DFT results

Calculations on the extrinsic stacking fault on (111) in AlP (F-43m) with HSE06 on r2SCAN geometries yield a −eΔφ across the fault, going toward the cation face (φ = electrostatic potential) of 0.072 eV. With DFT-r2SCAN, we obtain for an interstitial N atom (Nᵢ) in cubic OsAl (Pm-3m, cubic) (under 1 bar of N2, if no compound forms) (remark: not checked against measurements) a log₁₀ c_eq (dissolved N atoms per host atom, T = 100 °C) of -18.4, a log₁₀ c_eq (dissolved N atoms per host atom, T = 400 °C) of -12.2 and a log₁₀ c_eq (dissolved N atoms per host atom, T = 800 °C) of -9.2.